{"formula": "vapor-phase conversion of Pt(CH2CHCH2)2 into PtH(CH2CHCH2)2(NH2) via NH3 oxidative addition", "xc": "ωB97M-V//ωB97X-D3(BJ)", "Eckart tunneling factor at the highest transition state (100 °C)": 1.4, "Eckart tunneling factor at the highest transition state (200 °C)": 1.2, "Eckart tunneling factor at the highest transition state (300 °C)": 1.1, "Eckart tunneling factor at the highest transition state (400 °C)": 1.1}
{"formula": "metathesis reaction TiF4 + Zn(C2H5)2 → Ti(C2H5)F3 + Zn(C2H5)F in the gas phase", "xc": "ωB97M-V//ωB97X-D3(BJ)", "Eckart tunneling factor at the highest transition state (100 °C)": 1, "Eckart tunneling factor at the highest transition state (200 °C)": 1, "Eckart tunneling factor at the highest transition state (300 °C)": 1, "Eckart tunneling factor at the highest transition state (400 °C)": 1}
{"formula": "gas-phase insertion pathway from ZrF4 + SiH2 to Zr(SiH2F)F3", "xc": "ωB97M-V//ωB97X-D3(BJ)", "Eckart tunneling factor at the highest transition state (100 °C)": 1, "Eckart tunneling factor at the highest transition state (200 °C)": 1, "Eckart tunneling factor at the highest transition state (300 °C)": 1, "Eckart tunneling factor at the highest transition state (400 °C)": 1}
{"formula": "gas-phase reaction RuO4 + SiH3NHSiH3 → RuO3(N(SiH3)2)(OH)", "case": "second reactant: a molecular model of an imide bridge; surface modeled: silicon nitride", "xc": "ωB97M-V//ωB97X-D3(BJ)", "remark": "spin-contaminated", "Eckart tunneling factor at the highest transition state (100 °C)": 4.1, "Eckart tunneling factor at the highest transition state (200 °C)": 2.4, "Eckart tunneling factor at the highest transition state (300 °C)": 1.8, "Eckart tunneling factor at the highest transition state (400 °C)": 1.5}
{"formula": "gas-phase reaction Ru(EtCp)(dmpd) + SiH(NH2)3 → RuH(dmpd) + Si(NH2)3(cyclo[C(CH2CH3)CHCHCHCH])", "case": "second reactant: a molecular model of a hydride on nitride; surface modeled: silicon nitride; dmpd: 2,4-dimethylpentadienyl", "xc": "ωB97M-V//ωB97X-D3(BJ)", "remark": "another of the model's groups binds in the highest saddle, which may lie too low", "Eckart tunneling factor at the highest transition state (100 °C)": 1, "Eckart tunneling factor at the highest transition state (200 °C)": 1, "Eckart tunneling factor at the highest transition state (300 °C)": 1, "Eckart tunneling factor at the highest transition state (400 °C)": 1}
{"formula": "the gas-phase ligand exchange Ru(dmpd)2 + AlH3 → RuH(dmpd) + AlH2(dmpd)", "case": "dmpd: 2,4-dimethylpentadienyl", "xc": "ωB97M-V//ωB97X-D3(BJ)", "Eckart tunneling factor at the highest transition state (100 °C)": 1, "Eckart tunneling factor at the highest transition state (200 °C)": 1, "Eckart tunneling factor at the highest transition state (300 °C)": 1, "Eckart tunneling factor at the highest transition state (400 °C)": 1}
{"formula": "the gas-phase protolysis RhCp(CO)2 + HI → RhI(CO)2 + CpH", "xc": "ωB97M-V//ωB97X-D3(BJ)", "Eckart tunneling factor at the highest transition state (100 °C)": 2.5, "Eckart tunneling factor at the highest transition state (200 °C)": 1.8, "Eckart tunneling factor at the highest transition state (300 °C)": 1.5, "Eckart tunneling factor at the highest transition state (400 °C)": 1.3}
{"formula": "gas-phase reaction MoO2Br2 + SiH(NH2)3 → MoH(O)2Br + SiBr(NH2)3", "case": "second reactant: a molecular model of a hydride on nitride; surface modeled: silicon nitride", "xc": "ωB97M-V//ωB97X-D3(BJ) (ωB97X-V for some structures)", "remark": "another of the model's groups binds in the highest saddle, which may lie too low", "Eckart tunneling factor at the highest transition state (100 °C)": 1, "Eckart tunneling factor at the highest transition state (200 °C)": 1, "Eckart tunneling factor at the highest transition state (300 °C)": 1, "Eckart tunneling factor at the highest transition state (400 °C)": 1}